Computed values

r²SCAN run on RhZn15O16 (Cm) finished: density = 5.80 g/cm³, energy above competing phases = 70 meV/atom, cohesive energy = 3.79 eV/atom
PBEsol run on Ti63Ca (Fmm2) finished: net magnetic moment = 0.00 μB/atom
HSE06 run on Ag3YP2S8 (C2/c) finished: theoretical least direct gap = 3.04 eV, theoretical band gap with spin-orbit coupling = 2.98 eV
r²SCAN run on YCa8 (I4/mmm) finished: net magnetic moment = 0.00 μB/atom
r²SCAN run on NiBe26Se27 (F-43m) (remark: the magnetic order is undecided) finished: net magnetic moment = 0.04 μB/atom
r2SCAN+rVV10 run on NbNaO2F2 (P2_1/c), (100) facet finished: semilocal electron affinity = 3.47 eV, semilocal ionisation energy = 7.43 eV
HSE06 run on TbGeO3Cl (C2/m) (remark: 4f levels left out) finished: theoretical least direct gap = 6.01 eV
r2SCAN+rVV10 run on CdZn3Ge4N8 (P1), (1-20) surface finished: surface energy = 1.97 J/m2